1. Pd_4 on ML 1T-PtSe₂, lowest form found, unreacted with the surface: HSE06+D3(BJ)//r²SCAN+rVV10 (remark: the same calculation in r2SCAN+rVV10 missed its lab check; rests on an intact structure that is metastable against reacting with the surface) energy to split into adsorbed clusters of 2 and 2 atoms 0.68 eV
2. a 4-atom Nb cluster on monolayer MoSe2, lowest form found, unreacted with the surface: GGA-PBEsol (remark: the same calculation in r2SCAN+rVV10 missed its lab check; rests on an intact structure that is metastable against reacting with the surface) energy to split into adsorbed clusters of 2 and 2 atoms 3.88 eV